Calculated properties

r²SCAN ΔSCF on r²SCAN+rVV10 geometries predicts that an F atom (bonded to Ta; F-Ta 1.84 Å) of intact adsorbed TaF5 on clean NiSi(010) surface (indexed in Pnma with b as the shortest axis) (coverage 0.89 per nm²) (remark: not checked against measurements; the thin slab distorts; the surface is metastable, as it has a lower form; partly dissociated, with a bond stretched by over 18%; at best metastable, as a reacted form is lower) has a ΔEB(F 1s) + Φ(adsorbate-free surface), relative to the average over 5 F bonded to Ta in gaseous TaF5 of -2.71 eV, an initial-state part of the F 1s shift (relative to F bonded to Ta in gaseous TaF5, a mean over 5 such atoms, after adding the adsorbate-free surface's work function) of -0.04 eV and a final-state (screening) part of the F 1s shift (relative to F bonded to Ta in gaseous TaF5, a mean over 5 such atoms, after adding the adsorbate-free surface's work function) of -2.67 eV. r²SCAN ΔSCF on r²SCAN+rVV10 geometries predicts that a surface O atom (bonded to Zn, and to Zr of the adsorbate; 0.6 Å above the adsorbate-free surface's top heavy atom) beside the adsorbed product of the step O-H* + ZrCp(NMe2)3 → O-Zr(C5H5)(NMe2)2* + HNMe2 on hydroxyl-terminated wurtzite ZnO(0001) with bridging OH at a surface density of 5.6 nm⁻² (coverage 0.92 per nm²) (remark: its lab check passed, but had no case like this; the slab has an unscreened polarization field; the product may have lower forms) has a ΔBE_final(O 1s) vs. substrate peak of 0.05 eV. HSE06 on r²SCAN geometries predicts that a Ga atom (with a share of the trapped electrons; neighbours O at 1.85, 1.94 and 1.99 Å; nearest metal Ga at 2.38 Å; 2.45 Å from the defect) at interstitial H (charge -1; as a hydroxyl; nearest metals Ga at 2.4 Å, Zn at 2.5 Å, Ga at 2.7 Å, Zn at 2.8 Å and Ga at 2.9 Å) in amorphous Ga-Zn oxide (Ga:Zn = 2:1) (remark: such values missed their lab check; a learned potential made the glass; metals trap two of the electrons; includes a lasting rearrangement of the glass; the sign means little, as η is near 1) has a ⁷¹Ga NMR quadrupolar coupling parameter C_Q of -30.4 MHz and a ηQ of 0.89. r²SCAN gives O2 Si1 in P41212 (α-cristobalite structure, in shear on (010) along [100], other stresses relaxed) (remark: past the first instability in r2SCAN) an effective elastic constant of the slowest sound wave at shear strain γ = 56% of -25.2 GPa. HSE gives an O vacancy near the interface of amorphous La2O3 on amorphous HfO2 (2.2 Å into the amorphous HfO2 from interface 2, at a site bonded to 4 Hf) (remark: one site in one model; shallow levels aren't counted; the defect moves or rebonds away from this site; a lower structure may be missing) a stable defect charge at EF − EV = 0, with EV that of a-La2O3 of 2 e and an equilibrium charge state at EF = EC in a-La2O3 of -2 e. HSE06 on r²SCAN+rVV10 geometries predicts that polar orthorhombic (Pca21) Hf0.5Zr0.5O2 with uncompensated vacancies on 1.56% of the O sites ((001) film at 0% biaxial strain, one quasi-random Hf16Zr16O63 cell, lowest unconstrained path found for polarization reversal in 32 formula units) (remark: not checked against measurements; a path that begins at a vacancy wasn't tried) has an activation barrier for ferroelectric switching of 39.4 meV per formula unit. PBEsol on HSE06 geometries predicts that As on Ga's site next to Te on As's site in zinc-blende GaAs in F-43m (charge 0, spin 1/2, about C3v symmetry, nucleus: Ga with 4 As at 2.44 to 2.45 Å, 7.13 Å from the atom with the most spin, mean of 3 alike) has a N↑ − N↓ in the atom's Voronoi cell of 0.007 electrons. HSE predicts that V_O near the amorphous-Al2O3/ZnO(11-20) interface (0.8 Å into the amorphous Al2O3 from interface 2, at a site bonded to 2 Al + 1 Zn) (remark: one site in one model; a metastable level; not converged with the cell's size; this method missed its lab check) has a thermodynamic charge transition level ε(+1/0) referenced to the ZnO valence band maximum of 2.28 eV, a CTL (+1/0) depth below the ZnO CBM of 0.24 eV, a (+1/0) charge transition level above the VBM of amorphous Al2O3 of 2.84 eV and an Ec − E(+1/0), amorphous Al2O3 of 2.60 eV. RPBE//r²SCAN+rVV10 predicts that AlN(10-10), with one NH2 on each top Al and one H on each top N, after adsorbing 8.6 HCl per nm² (0.93 nm² cell) (remark: a rebuilt layer, which a real surface needn't reach) has a surface-modification-induced change in vacuum level relative to the electrostatic potential at the slab center of 1.12 eV. r²SCAN+rVV10 predicts that a capacitor at V = 0 (film: wurtzite AlN (0001), both electrodes: TiN (111) with Ti termination) (8 cation planes thick, rock-salt TiN strained to fit the film, abrupt single-domain model, with 1/3 N added for each outermost cation at its top interface, polarized toward the top interface) (remark: the same calculation in HSE06 missed its lab check) has a Φn (P pointing away from the interface) of 2.11 eV, an n-type Schottky barrier with polarisation pointing towards the interface of 3.01 eV, a hole Schottky barrier height with polarization pointing away from the interface of 2.84 eV and a φBp at the interface where P points from the film into the electrode of 1.94 eV. PBE0-D3(BJ)//ωB97X-D3(BJ) predicts that the gas-phase reaction CoCp2 + Si(OH)3(Si(OH)3) → Co(Si(OH)3)Cp + Si(OH)3(cyclo[CHCHCHCHCH]) (second reactant: a molecular model of an oxygen vacancy, which is an Si-Si bond; surface modeled: silica) (remark: not checked against measurements; a ground state's spin is unsure) has a ΔrH(298 K) of 103.4 kJ/mol. ωB97X-D3(BJ) gives gaseous SbCl3(SMe2) (name: trichloro(dimethyl sulfide)antimony) a zero-point energy of 2.217 eV.